Relaxed structures from a DFT study of Ir(acac)3 adsorbed on Ir(211) precovered with 5.5 CH3 per nm²

They can include metastable forms and reference structures, such as a clean host or a free molecule. Learned potentials proposed many of the starting structures, and made any amorphous part.

A slab (C25H51Ir121O6), relaxed in rev-vdW-DF2 with the first 60 atoms held:
203
Lattice="13.643 0 0 -2.7286 13.3674 0 0 0 32.5" pbc="T T F"
Ir 6.822 0 6
Ir -0.273 1.337 6
Ir 6.276 2.674 6
Ir -0.819 4.01 6
Ir 5.73 5.347 6
Ir -1.364 6.684 6
Ir 5.184 8.02 6
Ir -1.91 9.357 6
Ir 4.639 10.694 6
Ir -2.456 12.031 6
Ir 2.183 0.446 6.788
Ir 8.732 1.782 6.788
Ir 1.637 3.119 6.788
Ir 8.186 4.456 6.788
Ir 1.091 5.792 6.788
Ir 7.64 7.129 6.788
Ir 0.546 8.466 6.788
Ir 7.094 9.803 6.788
Ir 0 11.139 6.788
Ir 6.549 12.476 6.788
Ir 11.187 0.891 7.575
Ir 4.093 2.228 7.575
Ir 10.642 3.565 7.575
Ir 3.547 4.901 7.575
Ir 10.096 6.238 7.575
Ir 3.002 7.575 7.575
Ir 9.55 8.912 7.575
Ir 2.456 10.248 7.575
Ir 9.004 11.585 7.575
Ir 1.91 12.922 7.575
Ir 0 0 8.363
Ir 6.549 1.337 8.363
Ir -0.546 2.674 8.363
Ir 6.003 4.01 8.363
Ir -1.091 5.347 8.363
Ir 5.457 6.684 8.363
Ir -1.637 8.02 8.363
Ir 4.912 9.357 8.363
Ir -2.183 10.694 8.363
Ir 4.366 12.031 8.363
Ir 9.004 0.446 9.151
Ir 1.91 1.782 9.151
Ir 8.459 3.119 9.151
Ir 1.364 4.456 9.151
Ir 7.913 5.792 9.151
Ir 0.819 7.129 9.151
Ir 7.367 8.466 9.151
Ir 0.273 9.803 9.151
Ir 6.822 11.139 9.151
Ir -0.273 12.476 9.151
Ir 4.366 0.891 9.938
Ir 10.914 2.228 9.938
Ir 3.82 3.565 9.938
Ir 10.369 4.901 9.938
Ir 3.274 6.238 9.938
Ir 9.823 7.575 9.938
Ir 2.729 8.912 9.938
Ir 9.277 10.248 9.938
Ir 2.183 11.585 9.938
Ir 8.732 12.922 9.938
Ir 13.35 1.337 10.716
Ir 6.249 2.667 10.715
Ir 12.81 4.006 10.712
Ir 5.708 5.341 10.716
Ir 12.258 6.678 10.72
Ir 5.158 8.014 10.716
Ir 11.703 9.349 10.725
Ir 4.62 10.694 10.714
Ir 11.155 12.028 10.719
Ir 4.073 13.364 10.708
Ir 2.145 0.443 11.46
Ir 8.705 1.766 11.475
Ir 1.613 3.131 11.483
Ir 8.152 4.443 11.456
Ir 1.068 5.781 11.487
Ir 7.606 7.123 11.463
Ir 0.518 8.454 11.463
Ir 7.071 9.798 11.467
Ir -0.038 11.13 11.456
Ir 6.52 12.48 11.482
Ir 11.176 0.902 12.303
Ir 4.098 2.218 12.298
Ir 10.649 3.574 12.268
Ir 3.551 4.895 12.294
Ir 10.115 6.248 12.272
Ir 3.018 7.59 12.287
Ir 9.568 8.901 12.293
Ir 2.476 10.245 12.26
Ir 9.015 11.598 12.286
Ir 1.911 12.912 12.266
Ir 13.634 0 13.127
Ir 6.549 1.332 13.096
Ir -0.536 2.673 13.101
Ir 5.995 4.019 13.117
Ir 12.547 5.355 13.096
Ir 5.449 6.68 13.145
Ir -1.625 8.025 13.138
Ir 4.921 9.352 13.101
Ir 11.441 10.686 13.137
Ir 4.362 12.022 13.104
Ir 1.885 1.782 13.778
Ir 8.399 3.107 13.755
Ir 7.893 5.778 13.778
Ir 0.83 7.144 13.789
Ir 7.354 8.456 13.788
Ir 0.261 9.811 13.78
Ir 6.817 11.133 13.78
Ir -0.343 12.462 13.766
Ir 8.956 0.422 13.906
Ir 1.338 4.456 13.919
Ir 4.273 0.854 14.517
Ir 10.844 2.234 14.509
Ir 10.248 4.834 14.537
Ir 2.667 8.963 14.548
Ir 2.051 11.604 14.534
Ir 3.779 3.514 14.555
Ir 3.184 6.249 14.593
Ir 9.728 7.506 14.556
Ir 9.142 10.212 14.598
Ir 8.677 12.925 14.553
C 8.365 0.312 15.942
C 0.667 4.325 15.93
H -0.122 3.564 15.988
H 7.468 0.931 16.091
H 4.194 10.492 16.212
H 5.413 12.632 16.195
H 5.694 2.722 16.318
C 4.935 3.515 16.3
C 10.62 3.783 16.319
H 0.275 5.301 16.251
C 3.758 9.486 16.268
C 2.017 12.736 16.29
H 4.34 0.47 16.388
H 12.79 0.934 16.415
H 10.803 2.627 16.386
H 5.435 4.488 16.399
H 4.57 8.757 16.394
C 9.662 13.281 16.358
H 11.458 6.737 16.489
C 10.598 7.418 16.451
H 10.487 12.568 16.494
H 9.172 0.676 16.594
H 1.504 4.034 16.578
C 3.413 6.321 16.661
H 10.923 8.428 16.729
H 1.007 8.462 16.725
C 8.912 10.178 16.677
H 11.506 4.203 16.818
H 3.013 12.775 16.752
H 9.712 3.88 16.933
H 4.473 6.528 16.883
H -0.598 9.182 16.858
H 1.285 12.23 16.938
H 1.83 1.267 16.957
H 8.583 9.188 17.017
H 8.178 10.93 16.999
H 4.225 3.365 17.133
H 3.133 5.354 17.099
H 2.793 7.11 17.105
H 9.815 7.069 17.145
H 3.064 9.44 17.125
H 9.895 10.416 17.12
H 8.9 13.128 17.145
C 0.148 8.592 17.407
H -0.251 7.594 17.632
C 1.672 1.55 18.014
H 0.672 1.99 18.107
H 2.431 2.306 18.264
H 7.668 0.012 18.608
O 0.459 10.597 18.588
C 0.571 9.314 18.651
C 1.847 0.35 18.901
O 0.342 13.336 19.033
H 5.197 11.694 19.088
H 13.402 0.186 19.227
O 2.725 11.966 19.504
C 4.955 12.695 19.471
C -2.007 13.113 19.483
H 1.111 7.496 19.594
C 1.061 8.575 19.74
C 3.599 12.678 20.126
H 10.043 10.55 20.241
Ir 0.842 11.76 20.181
H 5.738 13.029 20.161
C -2.042 12.009 20.349
H 9.46 12.185 20.645
O -1.027 11.367 20.809
C 10.273 11.467 20.807
C 1.483 9.051 20.99
C 6.109 0.059 21.293
O 1.464 10.276 21.384
H 2.029 7.058 21.649
H 6.967 0.61 21.676
O 1.066 12.984 21.759
H 10.326 11.195 21.87
C 4.916 0.189 22.022
C 1.999 8.086 22.024
H 3.009 8.388 22.337
H 1.357 8.127 22.917
H 4.095 1.823 23.135
C 4.879 1.06 23.249
H 5.839 1.553 23.435
H 4.609 0.449 24.123

A slab (C25H51Ir121O6), relaxed in rev-vdW-DF2 with the first 60 atoms held:
203
Lattice="13.643 0 0 -2.7286 13.3674 0 0 0 32.5" pbc="T T F"
Ir 6.822 0 6
Ir -0.273 1.337 6
Ir 6.276 2.674 6
Ir -0.819 4.01 6
Ir 5.73 5.347 6
Ir -1.364 6.684 6
Ir 5.184 8.02 6
Ir -1.91 9.357 6
Ir 4.639 10.694 6
Ir -2.456 12.031 6
Ir 2.183 0.446 6.788
Ir 8.732 1.782 6.788
Ir 1.637 3.119 6.788
Ir 8.186 4.456 6.788
Ir 1.091 5.792 6.788
Ir 7.64 7.129 6.788
Ir 0.546 8.466 6.788
Ir 7.094 9.803 6.788
Ir 0 11.139 6.788
Ir 6.549 12.476 6.788
Ir 11.187 0.891 7.575
Ir 4.093 2.228 7.575
Ir 10.642 3.565 7.575
Ir 3.547 4.901 7.575
Ir 10.096 6.238 7.575
Ir 3.002 7.575 7.575
Ir 9.55 8.912 7.575
Ir 2.456 10.248 7.575
Ir 9.004 11.585 7.575
Ir 1.91 12.922 7.575
Ir 0 0 8.363
Ir 6.549 1.337 8.363
Ir -0.546 2.674 8.363
Ir 6.003 4.01 8.363
Ir -1.091 5.347 8.363
Ir 5.457 6.684 8.363
Ir -1.637 8.02 8.363
Ir 4.912 9.357 8.363
Ir -2.183 10.694 8.363
Ir 4.366 12.031 8.363
Ir 9.004 0.446 9.151
Ir 1.91 1.782 9.151
Ir 8.459 3.119 9.151
Ir 1.364 4.456 9.151
Ir 7.913 5.792 9.151
Ir 0.819 7.129 9.151
Ir 7.367 8.466 9.151
Ir 0.273 9.803 9.151
Ir 6.822 11.139 9.151
Ir -0.273 12.476 9.151
Ir 4.366 0.891 9.938
Ir 10.914 2.228 9.938
Ir 3.82 3.565 9.938
Ir 10.369 4.901 9.938
Ir 3.274 6.238 9.938
Ir 9.823 7.575 9.938
Ir 2.729 8.912 9.938
Ir 9.277 10.248 9.938
Ir 2.183 11.585 9.938
Ir 8.732 12.922 9.938
Ir 13.363 1.33 10.706
Ir 6.26 2.662 10.706
Ir 12.805 4.003 10.709
Ir 5.714 5.344 10.718
Ir 12.262 6.686 10.715
Ir 5.169 8.015 10.722
Ir 11.704 9.355 10.722
Ir 4.62 10.684 10.717
Ir 11.172 12.025 10.715
Ir 4.082 13.358 10.699
Ir 2.15 0.428 11.507
Ir 8.699 1.772 11.475
Ir 1.615 3.099 11.476
Ir 8.157 4.453 11.483
Ir 1.075 5.787 11.458
Ir 7.617 7.124 11.521
Ir 0.516 8.473 11.476
Ir 7.076 9.782 11.48
Ir -0.034 11.133 11.513
Ir 6.52 12.47 11.473
Ir 11.169 0.905 12.257
Ir 4.09 2.227 12.263
Ir 10.648 3.587 12.282
Ir 3.572 4.901 12.278
Ir 10.082 6.221 12.331
Ir 3.031 7.586 12.286
Ir 9.547 8.895 12.324
Ir 2.437 10.249 12.307
Ir 9 11.608 12.29
Ir 1.887 12.921 12.27
Ir 13.628 0.021 13.068
Ir 6.523 1.318 13.089
Ir 13.092 2.69 13.101
Ir 5.99 3.98 13.086
Ir -1.07 5.351 13.084
Ir 5.446 6.683 13.107
Ir 11.979 8.002 13.106
Ir 4.916 9.342 13.14
Ir 11.442 10.674 13.09
Ir 4.354 12.009 13.08
Ir 6.785 11.139 13.745
Ir 8.448 3.065 13.759
Ir 1.374 4.457 13.754
Ir 7.861 5.709 13.848
Ir 0.832 7.123 13.757
Ir 8.907 0.406 13.905
Ir 1.894 1.806 13.884
Ir 7.392 8.48 13.941
Ir 0.231 9.744 13.891
Ir -0.365 12.455 13.884
Ir 4.305 0.83 14.532
Ir 10.825 2.172 14.516
Ir 2.122 11.579 14.512
Ir 8.691 12.935 14.497
Ir 3.818 3.526 14.557
Ir 10.434 4.829 14.628
Ir 3.167 6.2 14.594
Ir 9.823 7.553 14.621
Ir 2.685 8.916 14.576
Ir 9.226 10.331 14.575
C 7.098 5.191 15.752
H 6.027 5.42 15.781
C -1.245 12.269 15.806
C 8.271 0.09 15.899
C 1.344 2.023 15.927
H -0.122 6.198 15.937
C -0.293 9.342 15.912
H -1.751 11.305 15.893
H 4.789 12.66 15.925
H -1.987 13.059 15.94
H 0.317 1.658 16.023
H 7.217 4.117 15.958
H -1.384 9.287 15.999
C 7.615 8.617 16.121
H 11.692 0.08 16.277
H 7.83 1.021 16.286
C 11.364 1.209 16.276
H 1.383 3.072 16.255
C 11.465 5.667 16.327
O 8.586 7.615 16.341
H 0.131 8.388 16.253
C 2.044 13.182 16.305
H -0.367 4.487 16.379
O 11.068 6.999 16.391
H 5.819 7.432 16.445
C 8.18 9.979 16.434
H 2.116 12.022 16.397
C 4.512 3.299 16.524
H 7.634 5.792 16.487
H 0.099 10.153 16.54
H 7.392 10.734 16.546
H 6.389 13.156 16.533
H 2.014 1.428 16.562
H 5.455 2.736 16.564
C -0.704 5.515 16.576
C 3.081 9.325 16.591
H -0.467 12.346 16.579
H 5.715 0.177 16.736
H 12.254 1.663 16.742
C 2.811 6.08 16.657
H 5.637 9.181 16.676
H 3.71 10.22 16.714
C 10.598 4.603 16.808
C 6.31 8.332 16.833
H 11.11 3.639 16.894
H 2.459 5.082 16.949
H 3.918 0.01 16.975
H 10.513 1.199 16.974
H 4.678 4.293 16.959
H 2.067 6.827 16.966
H 3.596 8.467 17.038
H 3.745 2.767 17.112
H 2.121 9.482 17.108
H 3.764 6.286 17.176
C 9.342 10.295 17.237
H 8.746 2.724 17.306
H -0.508 5.776 17.632
O 10.297 9.501 17.608
H 10.347 12.174 17.63
H 8.551 12.253 17.738
C 9.52 4.678 17.754
Ir 9.842 7.577 17.917
H 6.501 8.214 17.914
C 9.435 11.634 17.92
C 8.823 3.413 18.158
O 9.165 5.731 18.367
H 7.825 3.641 18.552
H 9.405 2.913 18.951
H 9.508 11.43 19.002
O 11.348 7.453 19.246
O 8.518 8.262 19.273
C 11.269 7.899 20.448
C 8.846 8.563 20.482
H -0.349 8.511 20.741
H 7.348 10.055 20.819
H -0.662 6.818 21.15
C 10.116 8.424 21.057
C -1.079 7.834 21.211
H 6.867 8.419 21.287
C 7.708 9.127 21.29
H 10.218 8.748 22.091
H -1.204 8.116 22.262
H 8.002 9.339 22.325

A slab (C25H51Ir121O6), relaxed in rev-vdW-DF2 with the first 60 atoms held:
203
Lattice="13.643 0 0 -2.7286 13.3674 0 0 0 32.5" pbc="T T F"
Ir 6.822 0 6
Ir -0.273 1.337 6
Ir 6.276 2.674 6
Ir -0.819 4.01 6
Ir 5.73 5.347 6
Ir -1.364 6.684 6
Ir 5.184 8.02 6
Ir -1.91 9.357 6
Ir 4.639 10.694 6
Ir -2.456 12.031 6
Ir 2.183 0.446 6.788
Ir 8.732 1.782 6.788
Ir 1.637 3.119 6.788
Ir 8.186 4.456 6.788
Ir 1.091 5.792 6.788
Ir 7.64 7.129 6.788
Ir 0.546 8.466 6.788
Ir 7.094 9.803 6.788
Ir 0 11.139 6.788
Ir 6.549 12.476 6.788
Ir 11.187 0.891 7.575
Ir 4.093 2.228 7.575
Ir 10.642 3.565 7.575
Ir 3.547 4.901 7.575
Ir 10.096 6.238 7.575
Ir 3.002 7.575 7.575
Ir 9.55 8.912 7.575
Ir 2.456 10.248 7.575
Ir 9.004 11.585 7.575
Ir 1.91 12.922 7.575
Ir 0 0 8.363
Ir 6.549 1.337 8.363
Ir -0.546 2.674 8.363
Ir 6.003 4.01 8.363
Ir -1.091 5.347 8.363
Ir 5.457 6.684 8.363
Ir -1.637 8.02 8.363
Ir 4.912 9.357 8.363
Ir -2.183 10.694 8.363
Ir 4.366 12.031 8.363
Ir 9.004 0.446 9.151
Ir 1.91 1.782 9.151
Ir 8.459 3.119 9.151
Ir 1.364 4.456 9.151
Ir 7.913 5.792 9.151
Ir 0.819 7.129 9.151
Ir 7.367 8.466 9.151
Ir 0.273 9.803 9.151
Ir 6.822 11.139 9.151
Ir -0.273 12.476 9.151
Ir 4.366 0.891 9.938
Ir 10.914 2.228 9.938
Ir 3.82 3.565 9.938
Ir 10.369 4.901 9.938
Ir 3.274 6.238 9.938
Ir 9.823 7.575 9.938
Ir 2.729 8.912 9.938
Ir 9.277 10.248 9.938
Ir 2.183 11.585 9.938
Ir 8.732 12.922 9.938
Ir 13.341 1.332 10.718
Ir 6.251 2.673 10.715
Ir 12.799 4.005 10.722
Ir 5.717 5.343 10.712
Ir 12.255 6.681 10.725
Ir 5.161 8.016 10.715
Ir 11.721 9.356 10.714
Ir 4.62 10.69 10.711
Ir 11.167 12.026 10.714
Ir 4.068 13.365 10.712
Ir 2.156 0.444 11.458
Ir 8.708 1.781 11.456
Ir 1.602 3.122 11.48
Ir 8.163 4.459 11.467
Ir 1.061 5.784 11.485
Ir 7.608 7.135 11.484
Ir 0.509 8.462 11.491
Ir 7.061 9.782 11.482
Ir -0.027 11.124 11.481
Ir 6.515 12.467 11.459
Ir 11.194 0.875 12.301
Ir 4.099 2.24 12.318
Ir 10.665 3.567 12.295
Ir 3.538 4.902 12.275
Ir 10.116 6.247 12.287
Ir 3.018 7.582 12.269
Ir 9.558 8.908 12.278
Ir 2.459 10.239 12.272
Ir 9.007 11.575 12.276
Ir 1.913 12.922 12.266
Ir 0.016 0.012 13.128
Ir 6.562 1.347 13.113
Ir 13.083 2.661 13.112
Ir 6.032 4.023 13.12
Ir 12.549 5.355 13.113
Ir 5.45 6.676 13.096
Ir 11.99 8.021 13.118
Ir 4.885 9.36 13.109
Ir 11.453 10.687 13.1
Ir 4.356 12.031 13.13
Ir 8.96 0.439 13.771
Ir 1.892 1.769 13.771
Ir 8.459 3.117 13.784
Ir 7.924 5.802 13.786
Ir 0.842 7.131 13.787
Ir 6.753 11.139 13.762
Ir -0.318 12.479 13.771
Ir 1.304 4.43 13.892
Ir 7.318 8.466 13.902
Ir 0.234 9.807 13.92
Ir 4.312 0.896 14.539
Ir 3.798 3.546 14.542
Ir 3.206 6.196 14.541
Ir 9.156 10.285 14.53
Ir 2.084 11.619 14.527
Ir 8.656 12.902 14.505
Ir 10.778 2.164 14.594
Ir 10.289 4.89 14.562
Ir 9.726 7.597 14.581
Ir 2.649 8.894 14.57
C 0.737 4.218 15.915
H 5.563 8.025 15.893
C 6.625 8.287 15.905
C -0.407 9.702 15.944
H -0.121 3.538 15.967
H -1.484 9.906 15.985
H 6.518 3.626 16.16
C 2.36 12.821 16.209
H 4.726 0.584 16.342
H 0.464 5.203 16.322
C 3.856 5.183 16.254
H -0.204 8.692 16.332
C 9.242 11.434 16.292
H 3.994 4.01 16.371
C 11.168 5.118 16.435
H 7.196 7.503 16.42
H 6.76 9.248 16.425
H 9 12.574 16.365
H 1.562 3.783 16.492
H 11.732 6.056 16.499
H 3.427 12.886 16.463
H -0.846 13.224 16.48
H 4.829 5.565 16.593
C 9.89 7.954 16.633
C 3.182 9.139 16.574
H 4.018 9.851 16.648
H 0.134 10.443 16.55
C 10.869 1.928 16.675
H 11.832 4.281 16.662
H 10.262 11.387 16.702
H 8.123 3.382 16.885
H 10.953 8.084 16.89
H 10.451 0.967 17.008
H 11.924 1.989 16.994
H 3.064 5.34 17.005
H 3.483 8.178 17.016
H 9.324 8.828 16.979
H 8.497 11.011 16.983
H 1.756 12.382 17.021
C 7.072 3.595 17.116
H 9.494 7.062 17.141
H 2.308 9.534 17.116
H 0.315 0.377 17.151
H 10.304 2.74 17.154
H 10.332 5.133 17.156
C 1.322 0.032 17.416
H 6.988 4.591 17.577
H 8.164 1.296 17.814
H -1.471 12.434 17.945
C 6.471 2.558 18.017
C 2.051 1.023 18.277
C 7.193 1.386 18.302
H 0.377 2.323 18.344
O 5.288 2.843 18.441
O 3.265 0.691 18.553
C 1.396 2.189 18.703
H 4.398 11.593 18.711
H 5.887 12.581 18.656
C 6.795 0.304 19.1
H 0.109 4.405 19.245
C 4.93 12.44 19.173
C 1.908 3.22 19.505
H 1.62 5.341 19.465
O 5.713 0.227 19.796
C 1.068 4.44 19.775
Ir 4.383 1.738 19.86
O 3.07 3.249 20.059
H 5.113 12.172 20.223
H 0.884 4.532 20.856
O 5.586 2.724 21.129
O 3.394 0.693 21.262
C 5.529 2.526 22.398
C 3.672 0.818 22.511
H 7.532 3.155 22.814
H 6.31 4.417 23.023
C 4.655 1.652 23.067
H 0.174 12.277 23.096
C 6.515 3.348 23.184
H 1.765 0.249 23.301
C 0.093 13.327 23.409
H 4.752 1.62 24.151
H 6.472 3.13 24.257
H 3.111 0.05 24.462

A slab (C25H51Ir121O6), relaxed in rev-vdW-DF2 with the first 60 atoms held:
203
Lattice="13.643 0 0 -2.7286 13.3674 0 0 0 32.5" pbc="T T F"
Ir 6.822 0 6
Ir -0.273 1.337 6
Ir 6.276 2.674 6
Ir -0.819 4.01 6
Ir 5.73 5.347 6
Ir -1.364 6.684 6
Ir 5.184 8.02 6
Ir -1.91 9.357 6
Ir 4.639 10.694 6
Ir -2.456 12.031 6
Ir 2.183 0.446 6.788
Ir 8.732 1.782 6.788
Ir 1.637 3.119 6.788
Ir 8.186 4.456 6.788
Ir 1.091 5.792 6.788
Ir 7.64 7.129 6.788
Ir 0.546 8.466 6.788
Ir 7.094 9.803 6.788
Ir 0 11.139 6.788
Ir 6.549 12.476 6.788
Ir 11.187 0.891 7.575
Ir 4.093 2.228 7.575
Ir 10.642 3.565 7.575
Ir 3.547 4.901 7.575
Ir 10.096 6.238 7.575
Ir 3.002 7.575 7.575
Ir 9.55 8.912 7.575
Ir 2.456 10.248 7.575
Ir 9.004 11.585 7.575
Ir 1.91 12.922 7.575
Ir 0 0 8.363
Ir 6.549 1.337 8.363
Ir -0.546 2.674 8.363
Ir 6.003 4.01 8.363
Ir -1.091 5.347 8.363
Ir 5.457 6.684 8.363
Ir -1.637 8.02 8.363
Ir 4.912 9.357 8.363
Ir -2.183 10.694 8.363
Ir 4.366 12.031 8.363
Ir 9.004 0.446 9.151
Ir 1.91 1.782 9.151
Ir 8.459 3.119 9.151
Ir 1.364 4.456 9.151
Ir 7.913 5.792 9.151
Ir 0.819 7.129 9.151
Ir 7.367 8.466 9.151
Ir 0.273 9.803 9.151
Ir 6.822 11.139 9.151
Ir -0.273 12.476 9.151
Ir 4.366 0.891 9.938
Ir 10.914 2.228 9.938
Ir 3.82 3.565 9.938
Ir 10.369 4.901 9.938
Ir 3.274 6.238 9.938
Ir 9.823 7.575 9.938
Ir 2.729 8.912 9.938
Ir 9.277 10.248 9.938
Ir 2.183 11.585 9.938
Ir 8.732 12.922 9.938
Ir 13.341 1.332 10.717
Ir 6.251 2.673 10.716
Ir 12.799 4.006 10.721
Ir 5.717 5.343 10.713
Ir 12.256 6.681 10.724
Ir 5.161 8.016 10.715
Ir 11.721 9.356 10.713
Ir 4.62 10.69 10.712
Ir 11.167 12.026 10.713
Ir 4.068 13.365 10.713
Ir 2.156 0.444 11.457
Ir 8.708 1.781 11.456
Ir 1.602 3.122 11.48
Ir 8.163 4.459 11.467
Ir 1.061 5.783 11.485
Ir 7.608 7.135 11.484
Ir 0.509 8.462 11.491
Ir 7.061 9.783 11.483
Ir -0.026 11.124 11.48
Ir 6.514 12.467 11.459
Ir 11.193 0.876 12.299
Ir 4.1 2.241 12.319
Ir 10.665 3.568 12.295
Ir 3.537 4.902 12.276
Ir 10.116 6.247 12.286
Ir 3.018 7.583 12.269
Ir 9.557 8.909 12.279
Ir 2.46 10.239 12.271
Ir 9.007 11.575 12.275
Ir 1.913 12.922 12.266
Ir 0.016 0.011 13.125
Ir 6.563 1.347 13.114
Ir 13.083 2.661 13.111
Ir 6.033 4.022 13.122
Ir -1.094 5.354 13.112
Ir 5.449 6.677 13.096
Ir 11.99 8.021 13.118
Ir 4.885 9.361 13.11
Ir 11.453 10.687 13.099
Ir 4.356 12.031 13.132
Ir 8.961 0.44 13.773
Ir 1.892 1.767 13.771
Ir 8.46 3.116 13.785
Ir 7.925 5.803 13.785
Ir 0.841 7.13 13.787
Ir 6.755 11.14 13.765
Ir -0.319 12.478 13.768
Ir 1.303 4.427 13.896
Ir 7.318 8.467 13.904
Ir 0.234 9.806 13.919
Ir 4.311 0.894 14.539
Ir 3.8 3.547 14.542
Ir 3.202 6.196 14.541
Ir 9.159 10.287 14.531
Ir 2.08 11.619 14.526
Ir 8.66 12.906 14.506
Ir 10.778 2.166 14.594
Ir 10.29 4.893 14.561
Ir 9.726 7.597 14.581
Ir 2.648 8.894 14.57
C 0.746 4.195 15.92
H 5.556 8.042 15.893
C 6.623 8.29 15.906
C -0.411 9.699 15.942
H -0.111 3.513 15.973
H -1.495 9.864 15.977
H 6.612 4.014 16.18
C 2.322 12.822 16.213
H 0.473 5.177 16.335
C 3.837 5.19 16.261
H -0.174 8.702 16.342
C 9.336 11.459 16.274
H 4.675 0.579 16.353
H 1.397 1.034 16.378
H 3.999 4.019 16.369
C 11.189 5.141 16.422
H 7.182 7.495 16.416
H 6.772 9.246 16.43
H 9.08 12.597 16.352
H 1.574 3.763 16.496
H 11.754 6.08 16.471
H 0.1 10.466 16.542
H 3.386 12.89 16.474
H 11.855 4.306 16.648
H 4.798 5.587 16.614
C 9.867 7.952 16.635
C 3.173 9.137 16.575
H 10.377 11.431 16.628
C 10.919 1.951 16.673
H 4.011 9.847 16.655
H 8.199 3.813 16.941
H 10.926 8.086 16.905
H 10.538 0.982 17.026
H 11.979 2.047 16.966
H 3.033 5.328 17.003
H 3.469 8.175 17.018
H 9.293 8.823 16.976
H 8.636 11.032 17.009
H 1.717 12.372 17.017
H 9.469 7.058 17.138
H 2.298 9.535 17.114
H 10.339 2.75 17.155
C 7.132 3.959 17.153
H 10.364 5.164 17.155
C 1.305 0.611 17.399
H -1.064 12.942 17.353
H 8.196 1.57 17.476
H 0.24 0.629 17.669
H 6.981 4.917 17.673
H 5.727 12.645 17.793
C 6.567 2.834 17.97
C 7.273 1.622 18.052
C 2.133 1.414 18.361
O 3.344 1.003 18.507
O 5.432 3.095 18.522
H 4.457 11.704 18.648
H 0.527 2.757 18.708
C 5.072 12.614 18.676
C 6.915 0.464 18.756
C 1.561 2.541 18.977
O 5.878 0.315 19.506
H 5.704 12.558 19.578
Ir 4.598 1.834 19.85
C 2.172 3.438 19.863
H 0.409 4.701 19.91
H 1.974 5.558 20.054
O 3.365 3.346 20.339
C 1.418 4.652 20.336
O 5.929 2.61 21.137
O 3.681 0.637 21.178
H 1.35 4.644 21.434
C 4.063 0.58 22.404
C 5.968 2.237 22.367
H 8.031 2.685 22.718
H 0.549 11.995 22.792
C 5.119 1.303 22.983
H 6.918 3.999 23.124
C 7.052 2.908 23.168
C 0.527 12.996 23.247
H -0.524 13.32 23.263
H 5.302 1.117 24.04
H 7.054 2.584 24.214
H 0.901 12.936 24.275
